formula, system, method, remark, result
gaseous TiCp(NEt2)3, -, PBE0-D3(BJ), -, shortest Ti–C bond distance between the central atom and a ligand 2.406 Å; longest center-to-ligand Ti-C distance 2.433 Å; shortest Ti–N bond distance between the central atom and a ligand 1.919 Å; longest center-to-ligand Ti-N distance 1.935 Å; q_IAO of the central Ti 1.30 e; QTAIM charge on the central Ti 2.04 e
gaseous TiCp(NMe2)3, name: (cyclopentadienyl)tris(dimethylamido)titanium, ωB97X-D3(BJ), -, shortest Ti–C bond length (central atom to ligand) 2.385 Å; center-to-ligand d_max(Ti–C) 2.414 Å; shortest Ti–N bond length (central atom to ligand) 1.905 Å; center-to-ligand d_max(Ti–N) 1.914 Å; minimum Cp–Ti–N angle 114 deg; largest Cg–Ti–N angle (Cg = Cp ring centroid) 118 deg
gaseous Ti(C5Me5)Br3, -, PBE0-D3(BJ), -, shortest Ti–C bond distance between the central atom and a ligand 2.338 Å; longest center-to-ligand Ti-C distance 2.355 Å; Ti-Br bond length (central atom to ligand) 2.378 Å; q_IAO of the central Ti 1.10 e; QTAIM charge on the central Ti 1.86 e
gaseous TiCpF, name: (cyclopentadienyl)fluorotitanium, ωB97X-D3(BJ), -, shortest Ti–C bond length (central atom to ligand) 2.326 Å; center-to-ligand d_max(Ti–C) 2.389 Å; Ti–F distance 1.849 Å; Cp–Ti–F bond angle 176 deg
gaseous TiCpBr, name: bromo(cyclopentadienyl)titanium, ωB97X-D3(BJ), -, shortest Ti–C bond length (central atom to ligand) 2.316 Å; center-to-ligand d_max(Ti–C) 2.376 Å; Ti–Br distance 2.424 Å; Br–Ti–Cg angle (Cg = Cp ring centroid) 179 deg
gaseous TiCp2Me⁺, "singlet, cation of: bis(cyclopentadienyl)(methyl)titanium", ωB97X-D3(BJ), -, shortest Ti–C bond length (central atom to ligand) 2.063 Å; center-to-ligand d_max(Ti–C) 2.333 Å; C–Ti–Cg angle (Cg = Cp ring centroid) 109 deg; ∠Cp–Ti–Cp 140 deg
gaseous Ti(MeCp)Cl3⁺, "doublet, cation of: trichloro(methylcyclopentadienyl)titanium", ωB97X-D3(BJ), -, shortest Ti–C bond length (central atom to ligand) 2.419 Å; center-to-ligand d_max(Ti–C) 2.465 Å; shortest Ti–Cl bond length (central atom to ligand) 2.147 Å; center-to-ligand d_max(Ti–Cl) 2.154 Å; min ∠Cl-Ti-Cl 104 deg; largest Cl–Ti–Cl bond angle 108 deg
gaseous TiCpH2⁺, "triplet, rearranged, cation of: (cyclopentadienyl)dihydridotitanium", ωB97X-D3(BJ), -, shortest titanium–carbon distance 2.267 Å; shortest titanium–hydrogen distance 2.106 Å
gaseous Ti(C5Me5)H(OMe)2, -, PBE0-D3(BJ), -, shortest Ti–C bond distance between the central atom and a ligand 2.336 Å; longest center-to-ligand Ti-C distance 2.362 Å; Ti-H bond length (central atom to ligand) 1.693 Å; Ti-O bond length (central atom to ligand) 1.788 Å; q_IAO of the central Ti 1.23 e; QTAIM charge on the central Ti 2.02 e
gaseous TiCpCl⁺, "doublet, cation of: chloro(cyclopentadienyl)titanium", ωB97X-D3(BJ), -, shortest Ti–C bond length (central atom to ligand) 2.257 Å; center-to-ligand d_max(Ti–C) 2.323 Å; Ti–Cl distance 2.180 Å; Cl–Ti–Cg angle (Cg = Cp ring centroid) 177 deg
gaseous TiCpMe2⁺, "singlet, cation of: (cyclopentadienyl)dimethyltitanium", ωB97X-D3(BJ), -, shortest Ti–C bond length (central atom to ligand) 2.011 Å; center-to-ligand d_max(Ti–C) 2.319 Å; C–Ti–C interatomic angle 106 deg; C–Ti–Cg angle (Cg = Cp ring centroid) 115 deg
gaseous TiCp2Et2, -, PBE0-D3(BJ), -, shortest Ti–C bond distance between the central atom and a ligand 2.168 Å; longest center-to-ligand Ti-C distance 2.422 Å; q_IAO of the central Ti 1.24 e; QTAIM charge on the central Ti 1.80 e
gaseous TiCpBr3, -, PBE0-D3(BJ), -, shortest Ti–C bond distance between the central atom and a ligand 2.334 Å; longest center-to-ligand Ti-C distance 2.347 Å; Ti-Br bond length (central atom to ligand) 2.367 Å; q_IAO of the central Ti 1.10 e; QTAIM charge on the central Ti 1.88 e
gaseous TiCp2Cl⁺, "singlet, cation of: chlorobis(cyclopentadienyl)titanium", ωB97X-D3(BJ), -, shortest Ti–C bond length (central atom to ligand) 2.293 Å; center-to-ligand d_max(Ti–C) 2.330 Å; Ti–Cl distance 2.230 Å; ∠(Cl–Ti–Cp)_min 111 deg; Cl-Ti-Cp angle (max.) 112 deg; ∠Cp–Ti–Cp 137 deg
gaseous Ti(MeCp)(NMe2)3, -, PBE0-D3(BJ), -, shortest Ti–C bond distance between the central atom and a ligand 2.405 Å; longest center-to-ligand Ti-C distance 2.428 Å; Ti-N bond length (central atom to ligand) 1.922 Å; q_IAO of the central Ti 1.30 e; QTAIM charge on the central Ti 2.04 e
gaseous TiCpCl3, name: trichloro(cyclopentadienyl)titanium, ωB97X-D3(BJ), -, shortest Ti–C bond length (central atom to ligand) 2.321 Å; center-to-ligand d_max(Ti–C) 2.335 Å; Ti–Cl interatomic distance (central atom to ligand) 2.208 Å; min ∠Cl-Ti-Cl 103 deg; largest Cl–Ti–Cl bond angle 104 deg; ∠(Cl–Ti–Cp)_min 114 deg
gaseous Ti(C5Me5)(OMe)2⁻, "singlet, anion of: dimethoxo(pentamethylcyclopentadienyl)titanium", ωB97X-D3(BJ), a ground state's spin is unsure; more diffuse functions might bind the anion more; the ion is at best metastable, shortest Ti–C bond length (central atom to ligand) 2.297 Å; center-to-ligand d_max(Ti–C) 2.379 Å; Ti–O interatomic distance (central atom to ligand) 1.889 Å; C5Me5-Ti-O angle 124 degrees; O–Ti–O interatomic angle 112 deg
gaseous TiMe4⁺, "doublet, rearranged, cation of: tetramethyltitanium", ωB97X-D3(BJ), -, shortest titanium–carbon distance 2.023 Å
gaseous TiCp(OMe)2, name: (cyclopentadienyl)dimethoxotitanium, ωB97X-D3(BJ), -, shortest Ti–C bond length (central atom to ligand) 2.342 Å; center-to-ligand d_max(Ti–C) 2.374 Å; Ti–O interatomic distance (central atom to ligand) 1.811 Å; minimum Cp–Ti–O angle 121 deg; largest Cg–Ti–O angle (Cg = Cp ring centroid) 124 deg; O–Ti–O interatomic angle 115 deg
gaseous Ti(MeCp)Me3, -, PBE0-D3(BJ), -, shortest Ti–C bond distance between the central atom and a ligand 2.085 Å; longest center-to-ligand Ti-C distance 2.385 Å; q_IAO of the central Ti 1.38 e; QTAIM charge on the central Ti 1.92 e
gaseous TiCp(OMe)3, name: (cyclopentadienyl)trimethoxotitanium, ωB97X-D3(BJ), -, shortest Ti–C bond length (central atom to ligand) 2.361 Å; center-to-ligand d_max(Ti–C) 2.388 Å; shortest Ti–O bond length (central atom to ligand) 1.797 Å; center-to-ligand d_max(Ti–O) 1.817 Å; minimum Cp–Ti–O angle 114 deg; largest Cg–Ti–O angle (Cg = Cp ring centroid) 115 deg
gaseous TiCp(OtBu)3, -, PBE0-D3(BJ), -, shortest Ti–C bond distance between the central atom and a ligand 2.394 Å; longest center-to-ligand Ti-C distance 2.423 Å; shortest Ti–O bond distance between the central atom and a ligand 1.786 Å; longest center-to-ligand Ti-O distance 1.813 Å; q_IAO of the central Ti 1.43 e; QTAIM charge on the central Ti 2.21 e
gaseous TiCp(OMe)⁺, "doublet, cation of: (cyclopentadienyl)(methoxo)titanium", ωB97X-D3(BJ), -, shortest Ti–C bond length (central atom to ligand) 2.265 Å; center-to-ligand d_max(Ti–C) 2.348 Å; Ti–O distance 1.749 Å; Cp–Ti–O bond angle 168 deg
gaseous TiCpH(OMe)2, -, PBE0-D3(BJ), -, shortest Ti–C bond distance between the central atom and a ligand 2.350 Å; longest center-to-ligand Ti-C distance 2.367 Å; Ti-H bond length (central atom to ligand) 1.690 Å; Ti-O bond length (central atom to ligand) 1.784 Å; q_IAO of the central Ti 1.25 e; QTAIM charge on the central Ti 2.03 e